DFT results

compound, symmetry, theory, remark, heat of formation [eV per atom]
orthorhombic Hf-Ti-Ru-Al compound HfTi₂Ru₃Al₆, "Imm2, #44", PET-OMat-S (machine-learned potential), -, -0.53
orthorhombic ordered Rb₀.₆Na₀.₄I, "Immm, #71", PBEsol, -, -1.53
tetragonal W-Ir-Rh compound W₂IrRh, "I4/mmm, #139", SCAN, doubtful: it includes the strain energy of another functional's geometry, -0.27
InGaSSe, R3m, r2SCAN+D3(BJ), -, -0.70